DFT results

We ran an optimally tuned hybrid (PBE-based) on tetragonal GeSiS4 (I-4, #82) and found that its tuned short-range exact-exchange admixture is 30.1 % and its quadratic spread of the Wannier function used to tune the functional is 1.93 Å².
We ran an optimally tuned hybrid (PBE-based) on tetragonal CuAl3P2Se2 (P-4m2, #115) and found that its tuned short-range exact-exchange admixture is 28.3 % and its quadratic spread of the Wannier function used to tune the functional is 0.64 Å².
We ran an optimally tuned hybrid (PBE-based) on AgAsO3 (R-3) and found that its tuned short-range exact-exchange admixture is 40.4 % and its quadratic spread of the Wannier function used to tune the functional is 0.73 Å².
When trigonal SrCd2As2 (P-3m1, #164) is calculated with an optimally tuned hybrid (PBE-based), the tuned short-range exact-exchange admixture is 23.8 % and the quadratic spread of the Wannier function used to tune the functional is 4.05 Å².
When Ag2ZnIn2S5 (Cm) is calculated with an optimally tuned hybrid (PBE-based), the tuned short-range exact-exchange admixture is 28.5 % and the quadratic spread of the Wannier function used to tune the functional is 2.08 Å².
When monoclinic Rb2Sn2Te3 (P2_1/c, #14) is calculated with an optimally tuned hybrid (PBE-based), the tuned short-range exact-exchange admixture is 30.9 % and the quadratic spread of the Wannier function used to tune the functional is 3.48 Å².
When orthorhombic LuInO3 (Ibca, #73) is calculated with an optimally tuned hybrid (PBE-based), the tuned short-range exact-exchange admixture is 25.2 % and the quadratic spread of the Wannier function used to tune the functional is 1.14 Å².
We ran an optimally tuned hybrid (PBE-based) on tetragonal Cu2InAlS4 (I-4, #82) and found that its tuned short-range exact-exchange admixture is 25.2 % and its quadratic spread of the Wannier function used to tune the functional is 3.57 Å².
When AgTaP2O6(P2O7) (P212121) is calculated with an optimally tuned hybrid (PBE-based), the tuned short-range exact-exchange admixture is 47.8 % and the quadratic spread of the Wannier function used to tune the functional is 2.16 Å².
When GeI2F2 (C2/c) is calculated with an optimally tuned hybrid (PBE-based), the tuned short-range exact-exchange admixture is 48.2 % and the quadratic spread of the Wannier function used to tune the functional is 2.91 Å².
When monoclinic Sr2Hf3O8 (C2/m, #12) is calculated with an optimally tuned hybrid (PBE-based), the tuned short-range exact-exchange admixture is 28.1 % and the quadratic spread of the Wannier function used to tune the functional is 1.10 Å².
When trigonal Li2BrCl (P3m1, #156) is calculated with an optimally tuned hybrid (PBE-based), the tuned short-range exact-exchange admixture is 52.4 % and the quadratic spread of the Wannier function used to tune the functional is 1.67 Å².
We ran an optimally tuned hybrid (PBE-based) on orthorhombic Ag3AsS4 (Pmn2_1, #31) and found that its tuned short-range exact-exchange admixture is 24.7 % and its quadratic spread of the Wannier function used to tune the functional is 3.26 Å².
When SrCa4O5 (C2/m) is calculated with an optimally tuned hybrid (PBE-based), the tuned short-range exact-exchange admixture is 28.0 % and the quadratic spread of the Wannier function used to tune the functional is 1.25 Å².
When tetragonal MgZnTe2 (P-4m2, #115) is calculated with an optimally tuned hybrid (PBE-based), the tuned short-range exact-exchange admixture is 39.2 % and the quadratic spread of the Wannier function used to tune the functional is 2.86 Å².
We ran an optimally tuned hybrid (PBE-based) on hexagonal RbYTe2 (P6_3/mmc, #194) and found that its tuned short-range exact-exchange admixture is 41.1 % and its quadratic spread of the Wannier function used to tune the functional is 3.30 Å².
We ran an optimally tuned hybrid (PBE-based) on orthorhombic SnBrCl (Pnma, #62) and found that its tuned short-range exact-exchange admixture is 37.5 % and its quadratic spread of the Wannier function used to tune the functional is 1.96 Å².
We ran an optimally tuned hybrid (PBE-based) on triclinic Ca12(SO)(O2)5F12 (P1, #1) and found that its tuned short-range exact-exchange admixture is 43.0 % and its quadratic spread of the Wannier function used to tune the functional is 2.77 Å².
When stannite-type Cu2ZnSiTe4 is calculated with an optimally tuned hybrid (PBE-based), the tuned short-range exact-exchange admixture is 30.7 % and the quadratic spread of the Wannier function used to tune the functional is 3.21 Å².
When rhombohedral CdInAsS (R3m, #160) is calculated with an optimally tuned hybrid (PBE-based), the tuned short-range exact-exchange admixture is 27.0 % and the quadratic spread of the Wannier function used to tune the functional is 3.79 Å².
We ran an optimally tuned hybrid (PBE-based) on ilmenite-type ZnSnO3 and found that its tuned short-range exact-exchange admixture is 24.3 % and its quadratic spread of the Wannier function used to tune the functional is 0.98 Å².
We ran an optimally tuned hybrid (PBE-based) on orthorhombic BaSc2Te4 (Pnma, #62) and found that its tuned short-range exact-exchange admixture is 37.6 % and its quadratic spread of the Wannier function used to tune the functional is 3.47 Å².
We ran an optimally tuned hybrid (PBE-based) on scheelite-type KTcO4 (I4_1/a, #88) and found that its tuned short-range exact-exchange admixture is 25.9 % and its quadratic spread of the Wannier function used to tune the functional is 2.93 Å².
When monoclinic CuCdGaS3 (Cm, #8) is calculated with an optimally tuned hybrid (PBE-based), the tuned short-range exact-exchange admixture is 26.2 % and the quadratic spread of the Wannier function used to tune the functional is 0.79 Å².